First-principles data

adsorbate-free amorphous HfO2, MoO2Cl2 adsorbed on a full inhibitor layer of aniline (bound by aniline → C6H6N* + H*; 1.7 per nm²), less one molecule per cell,, 1.19 nm² supercell; transition-state theory on rev-vdW-DF2//r2SCAN+rVV10 (remark: not checked against measurements; one patch of a glass that a learned potential made; the reference layer relaxed to a lower form; with estimated vibrations); Arrhenius activation energy of molecular desorption at 400 °C: 1.56 eV; log10 k_des (k_des in s⁻¹) for desorption of the intact molecule at 250 °C: 1.9; log10 k_des (k_des in s⁻¹) for desorption of the intact molecule at 400 °C: 5.3; log10 k_des (k_des in s⁻¹) for desorption of the intact molecule at 550 °C: 7.4
Si(100)-(2×1), with one H on each dimer atom, carrying the product of Ru(dmbd)(CO)3 → Ru(dmbd)(CO)2* + CO, H2 adsorbed, 1.18 nm² supercell; transition-state theory on ωB97M-V//r2SCAN+rVV10 (remark: not checked against measurements); Arrhenius activation energy of molecular desorption at 250 °C: 0.02 eV; log10 k_des (k_des in s⁻¹) for desorption of the intact molecule at 150 °C: 12.3; log10 k_des (k_des in s⁻¹) for desorption of the intact molecule at 250 °C: 12.4; log10 k_des (k_des in s⁻¹) for desorption of the intact molecule at 350 °C: 12.4; log10 k_des (k_des in s⁻¹) for desorption of the intact molecule at 450 °C: 12.4
clean TiN(100) surface, MoCl5 adsorbed on a full inhibitor layer of 2,2,6,6-tetramethyl-3,5-heptanedione (enol) (bound by Hthd → C11H19O2* + ½ H2; 1.7 per nm²), less one molecule per cell,, 1.78 nm² supercell; transition-state theory on rev-vdW-DF2//r2SCAN+rVV10 (remark: not checked against measurements; its electronic state is in doubt; with estimated vibrations); Arrhenius activation energy of molecular desorption at 400 °C: 5.72 eV; log10 k_des (k_des in s⁻¹) for desorption of the intact molecule at 250 °C: -35.9; log10 k_des (k_des in s⁻¹) for desorption of the intact molecule at 400 °C: -23.6; log10 k_des (k_des in s⁻¹) for desorption of the intact molecule at 550 °C: -15.8
bare W(110), Mo(C6H6)2 adsorbed on a full inhibitor layer of aniline (bound by aniline → C6H6N* + ½ H2; 2.7 per nm²), 1.48 nm² cell; transition-state theory on rev-vdW-DF2//r2SCAN+rVV10 (remark: not checked against measurements; a structure isn't fully relaxed; with estimated vibrations); Arrhenius activation energy of molecular desorption at 250 °C: 0.56 eV; log10 k_des (k_des in s⁻¹) for desorption of the intact molecule at 150 °C: 9.8; log10 k_des (k_des in s⁻¹) for desorption of the intact molecule at 250 °C: 11.1; log10 k_des (k_des in s⁻¹) for desorption of the intact molecule at 350 °C: 11.9